Crystal; Symmetry; Theory; Result
Ir3Te4Se2; C2/m; r2SCAN meta-GGA; resistivity times mean free path along worst axis 167 ×10⁻¹⁶ Ω m²
Ag6Se2F; C2/m; r2SCAN meta-GGA; resistivity times mean free path along worst axis 88.3 ×10⁻¹⁶ Ω m²
Ba6Pd2Au; C2/m; r2SCAN+rVV10; "resistivity times mean free path along worst axis 35.2 ×10⁻¹⁶ Ω m²; spin polarisation of current 23 %"
Sc6GaAs2Se3; C2/m; r2SCAN meta-GGA; resistivity times mean free path along worst axis 35.0 ×10⁻¹⁶ Ω m²
La3Pd2CuAl3; P-62m; r2SCAN meta-GGA; resistivity times mean free path along worst axis 27.3 ×10⁻¹⁶ Ω m²
Ta4W3; I4/mmm; r2SCAN meta-GGA; resistivity times mean free path along worst axis 10.4 ×10⁻¹⁶ Ω m²
Ag2Te2Se3; P-1; r2SCAN+rVV10; resistivity times mean free path along worst axis 78.9 ×10⁻¹⁶ Ω m²
Zn3Ga7; C2/m; r2SCAN meta-GGA; resistivity times mean free path along worst axis 9.08 ×10⁻¹⁶ Ω m²
AgSb; Cmcm; r2SCAN+rVV10; resistivity times mean free path along worst axis 17.1 ×10⁻¹⁶ Ω m²
Y2Si; C2/m; r2SCAN meta-GGA; resistivity times mean free path along worst axis 110 ×10⁻¹⁶ Ω m²
MoPt2Ge3; Pmc21; r2SCAN meta-GGA; resistivity times mean free path along worst axis 47.9 ×10⁻¹⁶ Ω m²
Ag10In3; P6_3/m; r2SCAN meta-GGA; resistivity times mean free path along worst axis 15.6 ×10⁻¹⁶ Ω m²
MgZnAl2; Pnma; r2SCAN meta-GGA; resistivity times mean free path along worst axis 22.7 ×10⁻¹⁶ Ω m²
La6NSe3S2; C2/m; r2SCAN+rVV10; resistivity times mean free path along worst axis 39.2 ×10⁻¹⁶ Ω m²
Ba3Sr3ZnIn2; P-62m; r2SCAN meta-GGA; "resistivity times mean free path along worst axis 53.6 ×10⁻¹⁶ Ω m²; spin polarisation of current -2 %"
WNi4Pd3; I4/mmm; r2SCAN meta-GGA; resistivity times mean free path along worst axis 15.6 ×10⁻¹⁶ Ω m²
Y3Ag4Ga4; Immm; r2SCAN meta-GGA; resistivity times mean free path along worst axis 43.7 ×10⁻¹⁶ Ω m²
NiRuSi2; P21; r2SCAN meta-GGA; resistivity times mean free path along worst axis 223 ×10⁻¹⁶ Ω m²
Ca2RhPdSn4; Amm2; r2SCAN meta-GGA; resistivity times mean free path along worst axis 21.8 ×10⁻¹⁶ Ω m²
CaYPtCu; Amm2; r2SCAN meta-GGA; resistivity times mean free path along worst axis 20.9 ×10⁻¹⁶ Ω m²
HfPt2Ga2; Pmmn; r2SCAN meta-GGA; resistivity times mean free path along worst axis 36.1 ×10⁻¹⁶ Ω m²
TiVAl6; P4/mmm; r2SCAN meta-GGA; "resistivity times mean free path along worst axis 15.6 ×10⁻¹⁶ Ω m²; spin polarisation of current -25 %"
La2Ru2Si2C; C2/m; r2SCAN meta-GGA; resistivity times mean free path along worst axis 43.9 ×10⁻¹⁶ Ω m²
In3Ga; Imm2; r2SCAN meta-GGA; resistivity times mean free path along worst axis 9.09 ×10⁻¹⁶ Ω m²
V4Mo2Ru3; P-3m1; r2SCAN meta-GGA; resistivity times mean free path along worst axis 8.44 ×10⁻¹⁶ Ω m²
Ti3Ta2Mo; P-1; r2SCAN meta-GGA; resistivity times mean free path along worst axis 14.0 ×10⁻¹⁶ Ω m²
Ca8Pd2Al; C2/m; r2SCAN meta-GGA; resistivity times mean free path along worst axis 33.3 ×10⁻¹⁶ Ω m²
YCu4P3; P4/nmm; r2SCAN meta-GGA; resistivity times mean free path along worst axis 39.5 ×10⁻¹⁶ Ω m²
CrFeIr2; Pmmm; r2SCAN meta-GGA; resistivity times mean free path along worst axis 13.8 ×10⁻¹⁶ Ω m²
Pd3Ag4Au2; C2/m; r2SCAN meta-GGA; resistivity times mean free path along worst axis 17.9 ×10⁻¹⁶ Ω m²
NbV8Al2; C2/m; r2SCAN meta-GGA; resistivity times mean free path along worst axis 29.7 ×10⁻¹⁶ Ω m²
Co3Ge4; Pnma; r2SCAN meta-GGA; resistivity times mean free path along worst axis 119 ×10⁻¹⁶ Ω m²